## Zr4Ru7Ge6 (space group Im-3m)
r²SCAN results
formation energy: -0.69 eV atom⁻¹

## GaBiO3 (space group Pcca)
r²SCAN+rVV10 results
formation energy: -1.74 eV atom⁻¹

## GaPtY2 (space group P2_1/m)
r²SCAN results
formation energy: -1.03 eV atom⁻¹

## In4Sb3As (space group I-42m)
r²SCAN+rVV10 results
formation energy: -0.23 eV atom⁻¹